compound	system	method	remark	²H QCC (C_Q) [MHz]	quadrupolar asymmetry parameter η_Q
amorphous InGaZnO4	H atom (neighbours Ga at 1.61 Å (which has 3 O), Zn at 1.75 Å (3 O); nearest O at 2.53 and 2.66 Å) at interstitial H (charge -1; as H on metal; nearest metals Ga at 1.6 Å, Zn at 1.7 Å, In at 2.9 Å, Zn at 3.0 Å and Zn at 3.5 Å)	LAK on r2SCAN geometries	such values missed their lab check, which had only other elements; a learned potential made the glass; usually not the lowest form at this charge; includes a lasting rearrangement of the glass	0.058	0.60